{"compound": "Na[B(OH)3][B3O3F2(OH)2]", "space_group": "P-1, no. 2", "method": "r2SCAN shifted to the HSE06 gap", "n(589 nm) nearly ⊥ bc": 1.38, "refractive index at 3° from [001] at a wavelength of 589 nm": 1.48, "refractive index at 589 nm nearly normal to the ac plane": 1.49}
{"compound": "Tl2Bi2SnS6", "space_group": "P-31m, no. 162", "method": "r2SCAN+rVV10 shifted to the HSE06 gap", "n(E ⊥ c) at 589 nm": 3.47, "c-axis refractive index at 589 nm": 3.68}
{"compound": "K3PmTm2O6", "space_group": "C2/m, no. 12", "method": "r2SCAN shifted to the HSE06 gap", "index of refraction at 589 nm for light polarized perpendicular to the ab-plane": 1.78, "n (E ∥ a, λ = 589 nm)": 1.86, "nb(589 nm)": 1.86}
{"compound": "MgMn6Nb4O18", "space_group": "P3, no. 143", "method": "r2SCAN+U shifted to the HSE06 gap", "n(E ⊥ c) at 589 nm": 2.42, "c-axis refractive index at 589 nm": 2.20}
{"compound": "RbTlS4", "space_group": "P1", "method": "r2SCAN+rVV10 shifted to the HSE06 gap", "refractive index at 589 nm for light polarized at 42° to b": 2.40, "refractive index for 589 nm light polarised at an angle of 40° to the a-axis": 2.57, "refractive index at 51° from [001] at a wavelength of 589 nm": 2.82}
{"compound": "HgCdZnF6", "space_group": "P-31c, no. 163", "method": "r2SCAN shifted to the HSE06 gap", "n(E ⊥ c) at 589 nm": 1.64, "c-axis refractive index at 589 nm": 1.59}
{"compound": "LaInO3", "space_group": "R-3c", "method": "r2SCAN shifted to the HSE06 gap", "n(E ⊥ c) at 589 nm": 2.12, "c-axis refractive index at 589 nm": 2.02}
{"compound": "Rb2Na3InBr6", "space_group": "C2/m, no. 12", "method": "r2SCAN+rVV10 shifted to the HSE06 gap", "nb(589 nm)": 1.84, "refractive index at 50° from [001] at a wavelength of 589 nm": 1.84, "refractive index for 589 nm light polarised at an angle of 34° to the a-axis": 1.87}
{"compound": "NpHBr2", "space_group": "P63/mmc", "method": "r2SCAN+rVV10 shifted to the HSE06 gap", "n(E ⊥ c) at 589 nm": 2.16, "c-axis refractive index at 589 nm": 2.05}
{"compound": "K4RuO4", "space_group": "I4/m, no. 87", "method": "r2SCAN shifted to the HSE06 gap", "n(E ⊥ c) at 589 nm": 2.17, "c-axis refractive index at 589 nm": 1.80}
{"compound": "In2Se2S", "space_group": "I41md, no. 109", "method": "r2SCAN+rVV10 shifted to the HSE06 gap", "n(E ⊥ c) at 589 nm": 2.46, "c-axis refractive index at 589 nm": 2.44}
{"compound": "CsSrUCl6", "space_group": "P-31c, no. 163", "method": "r2SCAN+U shifted to the HSE06 gap", "n(E ⊥ c) at 589 nm": 1.64, "c-axis refractive index at 589 nm": 1.62}
{"compound": "BaLaNiS3", "space_group": "Cmcm, no. 63", "method": "r2SCAN+rVV10 shifted to the HSE06 gap", "n (E ∥ a, λ = 589 nm)": 2.52, "nb(589 nm)": 2.43, "c-axis refractive index at 589 nm": 2.62}
{"compound": "C5H8O7P2S2", "space_group": "C2/c, no. 15", "method": "r2SCAN+rVV10 shifted to the HSE06 gap", "refractive index at 34° from [001] at a wavelength of 589 nm": 1.64, "nb(589 nm)": 1.90, "refractive index for 589 nm light polarised at an angle of 44° to the a-axis": 1.91}
{"compound": "SrAl2(P2O7)2", "space_group": "P-1, no. 2", "method": "r2SCAN shifted to the HSE06 gap", "refractive index for 589 nm light polarised at an angle of 27° to the a-axis": 1.62, "refractive index at 40° from [001] at a wavelength of 589 nm": 1.63, "refractive index at 589 nm for light polarized at 29° to b": 1.63}
{"compound": "AgTaBr6", "space_group": "C2/m", "method": "r2SCAN+rVV10 shifted to the HSE06 gap", "nb(589 nm)": 2.50, "refractive index at 48° from [001] at a wavelength of 589 nm": 2.51, "refractive index for 589 nm light polarised at an angle of 29° to the a-axis": 2.57}